Compound, Symmetry, System, Theory, Remark, Result
Si2N2O, Cmc21, "O on N's site next to interstitial H, charge 0", r²SCAN, such values missed their lab check, initial-state N 1s binding-energy shift from the perfect crystal (one atom 4.7 Å from the defect's centre) 0.00 eV
alpha-gallium nitride, -, "H_i–B_Ga, charge state +1", r²SCAN, such values missed their lab check, "initial-state N 1s binding-energy shift from the perfect crystal (one atom 1.8 Å from the defect's centre, the lower in value of 2 sorts there) 0.88 eV; initial-state N 1s binding-energy shift from the perfect crystal (mean over 2 atoms 1.8 Å from the defect's centre, the higher in value of 2 sorts there) 0.94 eV; initial-state N 1s binding-energy shift from the perfect crystal (one atom 1.9 Å from the defect's centre) 0.63 eV; initial-state N 1s binding-energy shift from the perfect crystal (one atom 3.1 Å from the defect's centre) 0.38 eV"
beta-silicon nitride, No. 176, "P_Si–O_N, -2 charge state, on the 3-fold coordinated N site (N–Si = 1.73 Å)", r²SCAN, such values missed their lab check, "initial-state N 1s binding-energy shift from the perfect crystal (one atom 1.7 Å from the defect's centre) -1.43 eV; initial-state N 1s binding-energy shift from the perfect crystal (one atom 1.8 Å from the defect's centre) -1.07 eV; initial-state N 1s binding-energy shift from the perfect crystal (one atom 2.2 Å from the defect's centre) -3.29 eV; initial-state N 1s binding-energy shift from the perfect crystal (one atom 3.2 Å from the defect's centre, the lower in value of 2 sorts there) -1.22 eV; initial-state N 1s binding-energy shift from the perfect crystal (one atom 3.2 Å from the defect's centre, the higher in value of 2 sorts there) -0.81 eV; initial-state N 1s binding-energy shift from the perfect crystal (one atom 3.3 Å from the defect's centre) -0.81 eV"
w-aluminum nitride, -, "Si_Al–B_Al, charge state +1", r²SCAN, such values missed their lab check, "initial-state N 1s binding-energy shift from the perfect crystal (one atom 1.2 Å from the defect's centre) 0.25 eV; initial-state N 1s binding-energy shift from the perfect crystal (one atom 2.2 Å from the defect's centre, the lower in value of 2 sorts there) 1.09 eV; initial-state N 1s binding-energy shift from the perfect crystal (one atom 2.2 Å from the defect's centre, the higher in value of 2 sorts there) 1.18 eV; initial-state N 1s binding-energy shift from the perfect crystal (one atom 2.4 Å from the defect's centre, the lower in value of 2 sorts there) 1.06 eV; initial-state N 1s binding-energy shift from the perfect crystal (one atom 2.4 Å from the defect's centre, the higher in value of 2 sorts there) 1.12 eV; initial-state N 1s binding-energy shift from the perfect crystal (one atom 3.0 Å from the defect's centre) 1.17 eV"
boron nitride, No. 216, "H_i–O_N, charge state 0", r²SCAN, such values missed their lab check, initial-state N 1s binding-energy shift from the perfect crystal (mean over 3 atoms 1.6 Å from the defect's centre) -0.18 eV; initial-state N 1s binding-energy shift from the perfect crystal (mean over 3 atoms 3.1 Å from the defect's centre) -0.16 eV; initial-state N 1s binding-energy shift from the perfect crystal (one atom 3.9 Å from the defect's centre) 0.11 eV